[r2SCAN+rVV10] C19H13ClN2O2 [P-1]: energy above the ground-state hull = 276 meV per atom, cohesive energy = 5.30 eV atom⁻¹, ρ = 1.47 g cm⁻³
[r2SCAN+rVV10] InSnBi2 [Fm-3m]: distance between the nearest indium and bismuth atoms = 3.34 Å, distance between the nearest tin and bismuth atoms = 3.34 Å
[r2SCAN+rVV10] SnSb (tin antimonide) [I4mm]: volume-normalised absorption cross-section of a small spherical particle in water over 400–700 nm = 7.4 μm²/μm³, volume-normalised absorption cross-section of a small spherical particle in water over 700–1350 nm = 2.9 μm²/μm³
[r2SCAN+U] Mg6CrO8 [Fm-3m]: mean Cr spin magnetic moment including the spin polarization it induces = 2 μ_B
[DFT (r2SCAN)] ScHfNiIr [F-43m]: average volume per atom = 16.5 Å^3/atom
[DFT (r2SCAN)] MgCuSn [P6_3mc]: electron occupation of the 3d subshell per copper atom = 9.8, occupied Cu 3d band centre relative to EF = -3.26 eV, electron occupation of the 5s subshell per tin atom = 1.7, occupied Sn 5s band centre relative to EF = -7.45 eV, electron occupation of the 5p subshell per tin atom = 3.7, occupied Sn 5p band centre relative to EF = -2.66 eV
[DFT (r2SCAN)] Ca2ZnAl3 [Cm]: interband ε2 at 3 eV = 16, interband ε2 at 5 eV = 4.2
[hybrid DFT (HSE06)] Ba4YRu3O12 [Cm]: computed energy band gap = 1.62 eV
[DFT (r2SCAN)] Ba2SrCu3F14 [C2/c]: electron occupation of the 5p subshell per barium atom = 6.0, Ba 5p-band center vs. VBM (occupied states) = -10.49 eV, electron occupation of the 3d subshell per copper atom = 8.8, Cu 3d-band center vs. VBM (occupied states) = -3.68 eV, electron occupation of the 2p subshell per fluorine atom = 5.7, F 2p-band center vs. VBM (occupied states) = -3.47 eV
[r2SCAN shifted to the HSE06 gap + spin-orbit coupling] Li3AgAt4 [I-42m]: long-wavelength index of refraction = 2.06, high-frequency dielectric constant ε∞ = 4.23, real refractive index (589 nm) = 2.19, optical birefringence (λ → ∞) = 0.004, birefringence Δn at 589 nm = 0.007, direct absorption edge (α = 1 μm⁻¹) = 2.52 eV
[r2SCAN+rVV10] C32H24Br4N8O10Zn [P-1]: rate of change of the band gap with pressure = -46.0 meV/GPa, computed volumetric deformation potential of the energy gap = 0.78 eV, computed direct-gap volume deformation potential aV = 0.62 eV, K = 16.9 GPa
[hybrid DFT (HSE06)] Rb2UIBr5 [Cm]: computed energy band gap = 2.95 eV
[r2SCAN+rVV10] Tl2AgCu2Br6 [C2/m]: formation enthalpy = -0.56 eV atom⁻¹
[DFT (r2SCAN)] GdCu2ScO2Se2 [P4mm]: me* in the ab plane = 2.6 mₑ, electron effective mass along c = 0.67 mₑ
[DFT (r2SCAN)] Ag5SeF4 [I4/m]: intraband plasma frequency = 1.87 eV, square root of the mean-square Fermi velocity = 2.07 ×10⁵ m/s, product of resistivity and mean free path = 30.6 ×10⁻¹⁶ Ω m², ωp,min = 1.23 eV, Drude plasma energy (maximum over directions) = 2.73 eV, ρλ along the most favorable axis = 14.7 ×10⁻¹⁶ Ω m²
[r2SCAN+rVV10] NH4W(N2H5)S4 [Pnma]: cohesion energy calculated with SO coupling = 3.65 eV atom⁻¹
[DFT (r2SCAN)] Ca2Pd3AgAs4 [P-4m2] (remark: metallic, and in good metals electrons carry most of the heat): B/G = 4.08, longitudinal sound velocity = 4.27 km s⁻¹, transverse elastic wave velocity vt = 1.84 km s⁻¹, vm = 2.07 km s⁻¹, ΘD = 229 K, minimum lattice thermal conductivity κ_min = 0.61 W/m-K
[DFT (r2SCAN)] Y2Ag3MgSe6 [C2/m]: average Bader charge of Ag = 0.44 e, average Bader charge of Y = 1.96 e, average Bader charge of Mg = 1.67 e, average Bader charge of Se = -1.15 e
[DFT (r2SCAN)] Ta5Nb [Cmmm]: intraband plasma frequency = 7.63 eV, square root of the mean-square Fermi velocity = 5.62 ×10⁵ m/s, product of resistivity and mean free path = 5.02 ×10⁻¹⁶ Ω m², ωp,min = 7.13 eV, Drude plasma energy (maximum over directions) = 8.37 eV, ρλ along the most favorable axis = 4.13 ×10⁻¹⁶ Ω m²
[DFT (r2SCAN)] Pd8CuGa2 [Immm]: real part of the dielectric function at 633 nm = -8.3, imaginary permittivity ε″ at 633 nm = 20
[hybrid DFT (HSE06)] K3HgNp2O9 [P-3m1]: computed minimum direct band gap = 2.08 eV
[DFT (r2SCAN)] Ca2AuZn4Ga3 [P-4m2]: orbital-resolved DOS at EF for Ca 3d (eV⁻¹ per Ca atom) = 0.45, orbital-resolved DOS at EF for Au 5d (eV⁻¹ per Au atom) = 0.11, orbital-resolved DOS at EF for Zn 3d (eV⁻¹ per Zn atom) = 0.014, orbital-resolved DOS at EF for Ga 4s (eV⁻¹ per Ga atom) = 0.037, orbital-resolved DOS at EF for Ga 4p (eV⁻¹ per Ga atom) = 0.61
[r2SCAN+rVV10] RbLaTeBr2 [Cmcm]: computed minimum direct band gap = 1.51 eV, computed SOC-corrected band gap = 1.28 eV
[hybrid DFT (HSE06)] Rb2Cu3AcF12 [R-3m]: computed energy band gap = 0.00 eV
[DFT (r2SCAN)] BaAc2BeS5 [I4/mcm]: distance between the nearest beryllium and sulfur atoms = 2.13 Å, distance between the nearest actinium and sulfur atoms = 2.96 Å, distance between the nearest barium and sulfur atoms = 3.29 Å
[r2SCAN+rVV10] C28H20CuN6O8S2 [P-1]: density of states effective mass for electrons = 13 mₑ, effective conduction band density of states (300 K) = 1.1e+21 cm⁻³, gap to the next-higher conduction band in the same spin channel = 0.07 eV, ΔE from CBM to opposite-spin CBM = 0.01 eV, valence-band hole effective mass = 22 mₑ, m*_DOS,h = 6.9 mₑ
[DFT (r2SCAN)] Y6NiSe5 [C2/m]: intraband plasma frequency = 1.44 eV, square root of the mean-square Fermi velocity = 2.63 ×10⁵ m/s, product of resistivity and mean free path = 67.2 ×10⁻¹⁶ Ω m², ωp,min = 1.28 eV, Drude plasma energy (maximum over directions) = 1.60 eV, ρλ along the most favorable axis = 53.3 ×10⁻¹⁶ Ω m²
[DFT (r2SCAN)] Cm2O2(SO4) [C2/c]: energy above the ground-state hull = 0.0 meV per atom, cohesive energy = 5.87 eV atom⁻¹, ρ = 8.99 g cm⁻³, M_tot = 0.00 μB per formula unit, E_form (SOC) = -2.788 eV atom⁻¹
[hybrid DFT (HSE06)] K3Co2F7 [C2]: largest sphere-integrated Co moment magnitude = 2.63 μ_B
[DFT (r2SCAN)] Y3IrSn2 [Pnma]: electron occupation of the 4d subshell per yttrium atom = 2.0, occupied Y 4d band centre relative to EF = -2.09 eV, electron occupation of the 5d subshell per iridium atom = 8.1, occupied Ir 5d band centre relative to EF = -2.67 eV, electron occupation of the 5s subshell per tin atom = 1.4, occupied Sn 5s band centre relative to EF = -7.65 eV
[DFT (r2SCAN)] CaY3Si8 [P-4m2]: elastic shear modulus = 34.3 GPa, elastic modulus = 90.4 GPa, Poisson ratio (ν) = 0.32, ρ = 3.74 g cm⁻³, K = 75.5 GPa, universal anisotropy index A^U = 0.70
[DFT (r2SCAN)] Mo3Cr [Cmmm]: real part of the dielectric function at 633 nm = -0.17, imaginary permittivity ε″ at 633 nm = 31